Calculated properties

Within transition-state theory on r2SCAN+rVV10, the reaction MoCl5 → MoCl4* + Cl* at a full inhibitor layer of 1-hexyne (bound by BuCCH → C6H9* + ½ H2; 5.6 per nm²), less one molecule per cell, on pristine TiN(100) (1.78 nm² slab cell, gas phase at 10 Pa) (remark: not checked against measurements; from a constrained structure, not a true saddle; the adsorbed precursor is ionized, so this holds only at about one per cell; the inhibitors move aside, over an unknown barrier; the top may be a constrained point on the way into the layer; with estimated vibrations) is found to have an Arrhenius activation energy at 400 °C, relative to the adsorbed state of 0.41 eV, a log₁₀ of the Arrhenius prefactor for the surface reaction starting from the adsorbed state, in s⁻¹, at 400 °C of 12.2 and a base-10 logarithm of the unimolecular rate constant from the adsorbed state in s⁻¹ at 400 °C of 9.1.

Within transition-state theory on HSE06-D3(BJ)//r2SCAN+rVV10, the reaction O-H* + CoCp2 → O-Co(C5H5)* + CpH (CoCp2 = bis(cyclopentadienyl)cobalt) at a full inhibitor layer of (dimethylamino)trimethylsilane (bound by SiMe3(NMe2) + H* → SiC3H9* + C2H7N; 2.8 per nm²), less one molecule per cell, on amorphous SiO2 with 4.1 OH per nm² (1.45 nm² cell, gas at 10 Pa) (remark: not checked against measurements; one patch of a glass that a learned potential made; the slab has a lower form; with estimated vibrations) is found to have an Arrhenius activation energy at 250 °C, relative to the adsorbed state of 1.53 eV, a base-10 logarithm of the unimolecular rate constant from the adsorbed state in s⁻¹ at 250 °C of -3.9, a log10(k_rev/s⁻¹) at 250 °C of 7.8 and a log10 of the reaction probability at 250 °C of -13.7.